r2SCAN gives tetragonal Na2 Nb1 O4 Tl1 (I-42m) (-3% equibiaxial strain in (001), other strain components zero) (remark: without LO-TO splitting) a highest phonon wavenumber at q = 0 (without LO–TO splitting) of 822 cm-1. GFN1-xTB (tight binding) predicts that SnGe (Pmna) (remark: without LO-TO splitting) has a highest phonon wavenumber at q = 0 (without LO–TO splitting) of 224 cm-1. MACE-MPA-0 (machine-learned potential) predicts that rhombohedral Cu5 W1 (R32) (remark: without LO-TO splitting) has a highest phonon wavenumber at q = 0 (without LO–TO splitting) of 223 cm-1. PET-OMat-S (machine-learned potential) predicts that monoclinic ordered Cu2Sn0.5Si0.5S3 (Cm) (biaxially strained by -3.6% in the (001) plane) (remark: without LO-TO splitting) has a highest phonon wavenumber at q = 0 (without LO–TO splitting) of 528 cm-1.